Crystal & System & Functional & Remark & Result \\
\hline
bare W(110) & reaction Hf(NMe2)4 → C8H23HfN4* + H* (by C-H scission; Hf(NMe2)4 = tetrakis(dimethylamido)hafnium) at a full inhibitor layer of p-toluidine (bound by toluidine → C7H8N* + ½ H2; 2.0 per nm²), 1.48 nm² cell & r²SCAN+rVV10 & an unconfirmed saddle; the inhibitors move aside, over an unknown barrier & interatomic distance between the reacting carbon and hydrogen atoms at the transition state 1.58 Å; interatomic distance between the reacting hydrogen and tungsten atoms at the transition state 1.85 Å; interatomic distance between the reacting carbon and tungsten atoms at the transition state 2.61 Å \\
clean (111) surface of copper & reaction Hf(NEtMe)4 → C12H31HfN4* + H* (by C-H scission; Hf(NEtMe)4 = tetrakis(ethylmethylamido)hafnium) at a full inhibitor layer of acetic acid (bound by AcOH → C2H3O2* + ½ H2; 6.7 per nm²), less one molecule per cell,, 1.48 nm² cell & r²SCAN+rVV10 & an unconfirmed saddle; the inhibitors move aside, over an unknown barrier & interatomic distance between the reacting carbon and hydrogen atoms at the transition state 1.86 Å; interatomic distance between the reacting hydrogen and copper atoms at the transition state 1.92 Å; interatomic distance between the reacting carbon and copper atoms at the transition state 3.27 Å \\
clean (0001) surface of ruthenium & reaction Ru(EtCp)2 → C14H17Ru* + H* (by C-H scission; Ru(EtCp)2 = bis(ethylcyclopentadienyl)ruthenium) at a full inhibitor layer of pentanenitrile (bound by BuCN → C5H8N* + ½ H2; 2.5 per nm²), less one molecule per cell,, 1.57 nm² cell & r²SCAN+rVV10 & - & interatomic distance between the reacting carbon and hydrogen atoms at the transition state 1.47 Å; interatomic distance between the reacting hydrogen and ruthenium atoms at the transition state 1.74 Å; interatomic distance between the reacting carbon and ruthenium atoms at the transition state 2.22 Å \\
clean (0001) surface of cobalt & reaction Ru(tmm)(CO)3 → C7H5O3Ru* + H* (by C-H scission; Ru(tmm)(CO)3 = tricarbonyl(trimethylenemethane)ruthenium) at a full inhibitor layer of bis(dimethylamino)dimethylsilane (bound by SiMe2(NMe2)2 → SiC6H17N2* + ½ H2; 0.7 per nm²), 1.47 nm² cell & r²SCAN+rVV10 & - & interatomic distance between the reacting carbon and hydrogen atoms at the transition state 1.72 Å; interatomic distance between the reacting hydrogen and cobalt atoms at the transition state 1.52 Å; interatomic distance between the reacting carbon and cobalt atoms at the transition state 1.92 Å \\
clean (110) surface of molybdenum & reaction Mo(NMe2)4 → C8H23MoN4* + H* (by C-H scission; Mo(NMe2)4 = tetrakis(dimethylamido)molybdenum) at a full inhibitor layer of aniline (bound by aniline → C6H6N* + ½ H2; 2.6 per nm²), less one molecule per cell,, 1.54 nm² cell & r²SCAN+rVV10 & - & interatomic distance between the reacting carbon and hydrogen atoms at the transition state 1.52 Å; interatomic distance between the reacting hydrogen and molybdenum atoms at the transition state 1.85 Å; interatomic distance between the reacting carbon and molybdenum atoms at the transition state 2.45 Å \\